Computed values

| Formula | System | Functional | Remark | Formation energy (charge 0) [eV] | Formation energy (charge -2) [eV] |
|---|---|---|---|---|---|
| O at an interstitial site in low-density amorphous InGaZnO4, ρ = 5.24 g cm⁻³ | at a site where it rests at charge 0 as a peroxide ion, with O bonded to Ga at 1.86 Å, In at 2.18 Å, and O bonded to Zn at 2.02 Å, In at 2.18 Å, Fermi level at the conduction band minimum, against ½O2 | hybrid DFT (HSE06) | a learned potential made the glass; not checked against measurements, and a related check on crystals missed; one site in one model | 0.83 | -0.94 |